formula, symmetry, theory, result
C14H19NO5, P-1, r2SCAN+rVV10, ΔE_hull 237 meV/atom; E_coh 4.66 eV/atom; density 1.37 g cm⁻³
brownmillerite Sr2ScGaO5, -, r²SCAN, calculated bandgap 3.4 eV